Crystal	Case	Functional	Remark	Result
initially bare β-Si3N4(10-10) surface at an adsorbed Cl coverage of 3.0 nm⁻²	1.32 nm² surface cell	r2SCAN+rVV10	a rebuilt layer, which a real surface needn't reach	mean Bader charge (added Cl bonded to 1 Si) -0.78 e; mean Cl-Si bond length (added Cl bonded to 1 Si) 2.040 Å
hydroxyl-covered (111) facet of bixbyite-structured In2O3 carrying 3.4 bridged OH groups per square nanometer, after taking up 4.5 HF per square nanometer	1.78 nm² surface cell	r2SCAN+rVV10	a rebuilt layer, which a real surface needn't reach	mean Bader charge (added H bonded to 1 O) 0.63 e; mean H-O bond length (added H bonded to 1 O) 0.979 Å